Calculated properties

| Formula | Symmetry | Method | Result |
|---|---|---|---|
| tetragonal RhRuZr4 | P4/mmm | r²SCAN | density 8.228 g/cm³; mean distance to the nearest neighbour 2.839 Å; lattice constant a 3.296 Å; lattice constant c 10.57 Å; mean distance from the Rh site to its 8 nearest neighbours 2.845 Å |
| trigonal ZnHgTe2 | P3m1 | HSE | density 6.727 g/cm³; mean distance to the nearest neighbour 2.726 Å; lattice constant a 4.483 Å; lattice constant c 14.78 Å; mean distance from the Te site to its 4 nearest neighbours 2.756 Å |